First-principles data

Compound  Symmetry  Functional  Orbital moments (spins along a, Y) [μB]  Orbital moments (spins along a, Hf) [μB]  Orbital moments (spins along a, Co) [μB]
YHfCo₄  F-43m  r²SCAN+SOC  -0.010  -0.028  0.077